DFT results

When trigonal Se₅Sn₃Te [P3m1] is calculated with DFT-LDA, the density of states within about 0.2 eV of the Fermi level is 0.243 states/eV per atom.

When L12 Ni₃Pt (in the PtCu₃ lattice) is calculated with GGA-PBEsol (remark: doubtful), the density of states within about 0.2 eV of the Fermi level is 1.757 states/eV per atom and the mean Fermi velocity is 2.238 10⁵ m/s.

We ran GGA-PBEsol on orthorhombic NbO₅W [Amm2] and found that its density of states within about 0.2 eV of the Fermi level is 0.453 states/eV per atom.

We ran DFT-LDA on trigonal Ga₂Ge₂Te₅ [P3̄m1] (under biaxial strain of +2.4% in the (0001) plane, other dimensions fixed) (remark: doubtful) and found that its density of states within about 0.2 eV of the Fermi level is 0.357 states/eV per atom and its energy relative to the unstrained cell is 10.10 meV/atom.

We ran GGA-PBEsol on rock-salt zirconium monocarbide and found that its density of states within about 0.2 eV of the Fermi level is 0.154 states/eV per atom, its mean Fermi velocity is 5.583 10⁵ m/s, its shear modulus (Hill average) is 170.8 GPa, its Young's modulus (Hill average) is 413.1 GPa, its elastic constant C11 is 498.9 GPa and its elastic constant C12 is 105.3 GPa. In experiments on ZrC (Fm-3m), the shear modulus is 163.5 GPa (isotropic average), the Young's modulus is 402 GPa (before irradiation), the C11 is 472 GPa (single crystal, 298 K, carbon-deficient, ZrC0.89 to ZrC0.94) and the C12 is 100 GPa (rock salt (B1)).

We ran BLYP on cubic GeRu₃ [Pm3̄m] and found that its density of states within about 0.2 eV of the Fermi level is 1.712 states/eV per atom, its mean Fermi velocity is 2.505 10⁵ m/s and its spin polarisation near the Fermi level is -3.88 %.

When cubic NiPt [Pm3̄m] is calculated with GGA-PBE, the density of states within about 0.2 eV of the Fermi level is 1.681 states/eV per atom and the mean Fermi velocity is 3.215 10⁵ m/s.

We ran GGA-PBEsol on hexagonal GaTa [P6₃/mmc] (remark: doubtful) and found that its density of states within about 0.2 eV of the Fermi level is 0.249 states/eV per atom.

We ran GGA-PBEsol on tetragonal CdO₂STi [P4/mmm] and found that its density of states within about 0.2 eV of the Fermi level is 0.134 states/eV per atom.

We ran GGA-PBE on tetragonal ordered Zr₀.₅Ti₀.₅Se₂ [P4̄m2] (external pressure of 3 GPa) (remark: doubtful) and found that its density of states within about 0.2 eV of the Fermi level is 0.116 states/eV per atom.

When 1T-tantalum(IV) sulfide (under uniaxial strain of +1% in the [11̄00] direction) is calculated with GGA-PBEsol, the density of states within about 0.2 eV of the Fermi level is 0.482 states/eV per atom and the mean Fermi velocity is 5.458 10⁵ m/s.

When nickel (under uniaxial strain of +1.6% in the [001] direction) is calculated with DFT-LDA, the density of states within about 0.2 eV of the Fermi level is 1.698 states/eV per atom, the mean Fermi velocity is 2.788 10⁵ m/s, the spin polarisation near the Fermi level is -78.95 % and the largest spin moment on one atom is 0.640 μB. Measurements on unstrained Ni (fcc, Fm-3m) find an ordered moment of 0.6 μB (for Ni, 0 K, neutron diffraction).

We ran GGA-PBEsol on monoclinic Ag₄CuPdSn₂ [Pm] and found that its density of states within about 0.2 eV of the Fermi level is 0.303 states/eV per atom.

We ran rev-vdW-DF2 on trigonal chromium disulfide [P3̄m1] and found that its density of states within about 0.2 eV of the Fermi level is 0.663 states/eV per atom, its mean Fermi velocity is 2.688 10⁵ m/s, its spin polarisation near the Fermi level is 85.73 % and its largest spin moment on one atom is 2.298 μB.

When Mo3Sb2 [R-3m] (at 3 GPa) is calculated with GGA-PBE, the density of states within about 0.2 eV of the Fermi level is 0.768 states/eV per atom.

When monoclinic PtSi₄Ti₃ [Pm] (-1% isotropic strain within the (001) plane) is calculated with revTPSS, the density of states within about 0.2 eV of the Fermi level is 0.600 states/eV per atom.